When an O atom (neighbours Ga at 1.79 Å (which has 4 O), Ga at 1.82 Å (4 O), Zn at 2.10 Å (5 O); 3.01 Å from the defect) at an O vacancy (charge +2; the missing O was bonded to 3 Ga; nearest metals Ga at 2.0 Å, Ga at 2.5 Å, Ga at 3.1 Å, Ga at 3.5 Å and Ga at 3.5 Å) in amorphous gallium-zinc oxide (2:1 Ga:Zn) is calculated with HSE06 ΔSCF on r2SCAN geometries (remark: not checked against measurements; a learned potential made the glass; without the cell's charged background, about 0.2 eV higher per unit of positive charge), the EB(O 1s) − ⟨EB(O 1s, defect-free film)⟩ is -0.16 eV. We ran r2SCAN ΔSCF on r2SCAN+rVV10 geometries on an O atom (in OH; bonded to H, and to Ga of the surface) of the adsorbed product of the step H2O → OH* + H* (H2O dissociates at a bond to H) on clean GaAs(110) (θ = 0.74 nm⁻²) (remark: not checked against measurements; the product may have lower forms) and found that its O 1s CLS relative to O coordinated to 2 H in an isolated H2O molecule is -4.75 eV, its initial-state component of the O 1s binding energy shift with respect to O coordinated by 2 H atoms in gaseous H2O is -0.83 eV and its core-hole screening part of the O 1s CLS relative to O coordinated to 2 H in an isolated H2O molecule is -3.92 eV. We ran HSE06 ΔSCF on an O atom (bonded to 1 Ga at 1.84 Å, 1 Zn at 2.16 Å and 2 In at 2.22 to 2.44 Å; 2.8 Å from the defect's centre; 3.8 Å into the amorphous InGaZnO4 from the interface) at interstitial O (charge -2; 3.6 Å into the amorphous InGaZnO4 from the interface) in a stack of amorphous InGaZnO4 capped with amorphous SiO2 (remark: atoms' shifts narrowly missed their lab check; one small model of the interface; includes a wider rearrangement of the stack) and found that its O 1s binding energy shift relative to the average inside the defect-free amorphous InGaZnO4 is -0.49 eV. When an O atom (bonded to 2 Si of the surface; O-surface Si 1.63 to 1.71 Å) of reacted RuO4 (split into ORu (on Si) and 3 × O (on Si)) on Si(100)-2×1 surface saturated with H–Si–Si–NH2 dimers, all oriented the same way within a row (θ = 0.85 nm⁻²) is calculated with HSE06 ΔSCF on r2SCAN+rVV10 geometries (remark: not checked against measurements; other products may be lower), the O 1s binding energy minus that of O bonded to Ru in gaseous RuO4 is -4.46 eV. When an O atom (neighbours Ga at 1.88 Å (which has 4 O), Ga at 1.98 Å (5 O), In at 2.20 Å (5 O), In at 2.61 Å (5 O); 2.25 Å from the defect) at an O vacancy (charge 0; the missing O was bonded to 3 In and 1 Ga; nearest metals In at 1.7 Å, In at 2.0 Å, In at 2.4 Å, Ga at 2.4 Å and Ga at 3.4 Å) in amorphous In-Ga oxide (In:Ga = 1:1) is calculated with LAK ΔSCF on r2SCAN geometries (remark: not checked against measurements; a learned potential made the glass), the EB(O 1s) − ⟨EB(O 1s, defect-free film)⟩ is -0.14 eV. We ran PBEsol ΔSCF on HSE06 geometries on an O atom (bonded to 4 Hf at 2.11 to 2.32 Å; 2.5 Å from the defect's centre; 2.5 Å into the monoclinic HfO2 from the interface) at an O vacancy (charge 0; 3.5 Å into the monoclinic HfO2 from the interface) in a stack of monoclinic-phase (001) HfO2 on top of a-SiO2 (remark: atoms' shifts narrowly missed their lab check; one small model of the interface) and found that its ΔBE of O 1s (reference: mean line inside monoclinic HfO2, defect absent) is 0.60 eV, its initial-state contribution to the O 1s core-level shift relative to the average line inside defect-free monoclinic HfO2 is 0.60 eV and its O 1s final-state shift relative to the mean line of the defect-free monoclinic HfO2 interior is 0.00 eV. When an O atom (neighbours In at 2.10 Å (which has 5 O), In at 2.15 Å (5 O), In at 2.17 Å (6 O), In at 2.18 Å (6 O)) in am-In2O3 (defect-free, melt-quenched sample 6) is calculated with LAK ΔSCF on r2SCAN geometries (remark: not checked against measurements; a learned potential made the glass), the EB(O 1s) − ⟨EB(O 1s, defect-free film)⟩ is 0.35 eV. We ran PBEsol ΔSCF on HSE06 geometries on an O atom (bonded to 1 B at 1.36 Å and 1 Si at 1.70 Å with an angle of 135°; bonded to the added B; 0.2 Å into the Si from the interface) at a Si dangling bond (backed by two Si and one O) with B in place of the Si (charge 0; 0.9 Å into the Si from the interface) in a stack of Si(001)–HfO2 interface (remark: atoms' shifts narrowly missed their lab check; one small model of the interface) and found that its O 1s CLS vs. the same atom with the defect absent is 0.35 eV, its initial-state component of the O 1s CLS vs. the same atom in the defect-free cell is 0.45 eV and its final-state relaxation contribution to the O 1s BE shift vs. the same atom with no defect is -0.10 eV.